AlAg2Eu2 (Immm, no. 71) by DFT-r2SCAN → bulk modulus K 49 GPa
In2Sb (P6_3/mmc, no. 194) by HISS+SOC → min. optical phonon freq. at Γ (imag. as negative) -29.76 cm⁻¹